{"formula": "La4Lu", "sg": "Immm", "xc": "PBEsol with the coupling to phonons", "Sommerfeld coefficient [mJ/(mol K²)]": 41.90}
{"formula": "MnAgAs", "sg": "P4/nmm", "xc": "HSE", "computed VBM–CBM gap [eV]": 0.84}
{"formula": "LuGaC", "sg": "Cmcm", "xc": "r2SCAN+rVV10", "E_f [eV atom⁻¹]": -0.51}
{"formula": "HfPtGe", "sg": "Pnma", "xc": "HSE06 with spin-orbit coupling", "Eg (HSE06+SOC) [eV]": 0.00, "signed inversion gap at the HSE06 level (positive if normal, negative if inverted) [eV]": -2.42, "topological energy gap from the HSE06 hybrid functional [eV]": 0.00}